* ordered Hf0.5Zr0.5S2 in C2/m, two-dimensional (2D) nanosheet, number of layers: 1: HSE06 electron affinity χ 5.03 eV
* Ba2 Ca1 O6 W1 in I4/m, point defect V_{Ba}⁰, 30-atom supercell, elemental reference states: PBE (remark: doubtful: it includes the strain energy of another functional's geometry) ΔEf 8.79 eV
* ordered PbS0.5Se0.5 in R3m, (11-20) surface plane, 4.2 Å slab: HSE06@PBE electron affinity χ 2.99 eV
* Pt1 S2 in P-3m1, two-dimensional (2D) nanosheet, layer count 4: r2SCAN+rVV10 cleavage energy 0.38 J m⁻²
* CsCl-type LiHg in Pm-3m, (110) surface plane, 4.6 Å slab: LDA electronic DOS in a window of about ±0.2 eV centered on the Fermi energy 0.572 states/eV per atom
* Co1 Fe2 Mn1 in Cmmm: PBEsol E_form 0.07 eV/atom
* Hf1 S6 Zr2 in P-3m1: SCAN (remark: doubtful: it includes the strain energy of another functional's geometry) E_form -1.49 eV/atom
* HfZrSi2O8 in I-4m2, Al substituting for Si (site 2 of 2), 1 in 6: PBEsol (remark: doubtful) total spin moment ms of the cell 0.483 μB, largest atomic spin magnetic moment 0.043 μB
* Al2 As1 In1 P2 in P3m1: PBEsol cell length a 4.012 angstrom, lattice parameter c 9.833 angstrom
* Mn1 Ni1 Te2 in P-3m1, (10-10) surface plane, 10.5 Å slab: PBE electronic DOS in a window of about ±0.2 eV centered on the Fermi energy 0.569 states/eV per atom, spin polarization near the Fermi level 19.60 %, largest atomic spin magnetic moment 3.798 μB
* ordered Hf0.6Zr0.4N in Immm, (010) surface plane, 6.8 Å slab: r2SCAN electronic DOS in a window of about ±0.2 eV centered on the Fermi energy 0.406 states/eV per atom
* Mg2AsI in R3m, (11-20) surface, 6.6 Å film: LDA (remark: doubtful: it includes the strain energy of another functional's geometry) specific surface energy 0.41 J m⁻²
* NbWS2Se2, sheet: PBEsol cell length a 3.295 angstrom, b lattice parameter 5.716 angstrom, nearest-neighbor distance averaged over all atoms 2.452 angstrom, vertical distance between the top and bottom atoms 3.247 angstrom, mean interatomic distance between selenium and its 3 nearest neighbouring atoms 2.557 angstrom
* Ge2 Ir1 Pd2 Pt1 Si2 in Pm: MACE-MPA-0 (machine-learned potential) Hill-averaged shear modulus GH 57.85 GPa, E_VRH 153.9 GPa, largest normal-mode wavenumber at the simulation cell's Brillouin-zone center 330.4 cm⁻¹, ΔH_mix relative to PtPd3Ge2Si2 (Pm) and PtIr3Ge2Si2 (Pm) -1.143 meV per atom, Poisson's ratio (Hill) 0.330, polycrystalline longitudinal elastic wave velocity vl 4.627 km s⁻¹
* As2 Ga2 In3 P3 in Imm2, (010) surface plane, 8.1 Å slab: PBE0 ionization energy 5.75 eV
* WC-type MoP, (11-20) surface plane, 6.5 Å slab: LDA (remark: doubtful: it includes the strain energy of another functional's geometry) specific surface energy 2.82 J m⁻²
* wurtzite MgO in P63mc, neutral H interstitial, 36-atom cell, Mg-rich: PBEsol ΔEf 2.54 eV
* Fe2 S3 in R-3c, (0001) surface plane, 11.7 Å slab: r2SCAN (remark: doubtful: it includes the strain energy of another functional's geometry) specific surface energy 1.33 J m⁻²
* Ga1 Mn1 Ni2, (100) thin film, ~8 Å thick ({110} of the parent tetragonal lattice): r2SCAN electron work function 4.47 eV
* HfSSe, sheet: PBE (remark: doubtful) ionization energy 5.94 eV
* Mg3 S1 Se2 in Cmc21, (010) surface plane, 10.8 Å slab: HSE06@PBE ionization energy 6.89 eV
* As2 Pb1 Si1 in R3m, two-dimensional (2D) nanosheet, layer count 3: PBE (remark: doubtful) electron work function 3.54 eV
* ordered Cd0.5Hg0.5I2 in P-4m2, point defect V_{Cd}⁰, 24-atom supercell, elemental reference states: vdW-DF2 ΔEf 3.12 eV
* C in C2/m, neutral C vacancy (site 2 of 2), 36-atom cell: rev-vdW-DF2 (remark: doubtful: the moment doesn't fit the electron count, so bands are partly filled on this k-mesh) total spin moment ms of the cell 0.885 μB, largest atomic spin magnetic moment 0.140 μB
* Ca2WMoO8 in I-4: PET-OMat-S (machine-learned potential) mean atomic volume 13.5 Å³ per atom
* TiMo3C2N2 in P3m1: MACE-MPA-0 (machine-learned potential) E_form -0.39 eV/atom
* I1 Mo1 P1 in P63mc, two-dimensional (2D) nanosheet, layer count 3: PBE+D3(BJ) cleavage energy 1.31 J m⁻²
* ordered Mg0.5Zn0.5O in R-3m, (10-10) surface plane, 3.5 Å slab: PBEsol specific surface energy 1.59 J m⁻²
* PtNi3GeSi in P3m1, Pd substituting for Pt (10-fold site), 25% Pd: r2SCAN electronic DOS in a window of about ±0.4 eV centered on the Fermi energy 0.442 states/eV per atom
* ordered MoS1.5Se0.5 in Imm2, point defect Fe_{Mo} (next to 2 S and 4 Se), 1 out of 8: PBEsol total spin moment ms of the cell 0.000 μB, largest atomic spin magnetic moment 0.000 μB
* Mn1 N1 Nb1 in I41md, (110) surface plane, 6.0 Å slab: PBE nearest-neighbor distance averaged over all atoms 1.932 angstrom, geometric slab thickness excluding atomic radii 4.592 angstrom, shortest nearest-neighbor distance 1.840 angstrom
* Ga1 In1 S1 Se1 in R3m, two-dimensional (2D) nanosheet, number of layers: 1: PBE+D3 (remark: doubtful: it includes the strain energy of another functional's geometry) E_form -0.56 eV/atom